Computed values

| Formula | Case | Method | Remark | Result |
|---|---|---|---|---|
| bare TiSi2 (001) substrate (C54 phase) | surface Ti atom (bonded to 6 Si, and to C of the adsorbate; 0.1 Å below the adsorbate-free surface's top heavy atom; one of 2 alike) beside reacted CF (split into C (on Si and Ti) and F (on Ti)), adsorbed at an areal density of 0.64/nm² | r²SCAN ΔSCF on r²SCAN+rVV10 geometries | its lab check passed, but had no case like this; the thin slab distorts; the surface is metastable, as it has a lower form; other products may be lower | Ti 2p3/2 binding energy shift relative to the substrate peak 0.48 eV; initial-state part of BE(Ti 2p3/2) − BE(substrate Ti 2p3/2) 0.81 eV; final-state component of the Ti 2p3/2 CLS (referenced to the substrate line) -0.33 eV |
| bare rutile TiO2(110) | surface Ti atom (bonded to 5 O, and to O of the adsorbate; 1.0 Å below the adsorbate-free surface's top heavy atom) beside the adsorbed product of the step MeOH → OMe* + H* (MeOH dissociates at a bond to H), coverage 0.87 per nm² | r²SCAN ΔSCF on r²SCAN+rVV10 geometries | the product may have lower forms; less sure, as electrons probably drifted into a level that the hole pulls down; less sure for a transition metal in a compound | Ti 2p3/2 binding energy shift relative to the substrate peak 0.07 eV; final-state component of the Ti 2p3/2 CLS (referenced to the substrate line) 0.21 eV |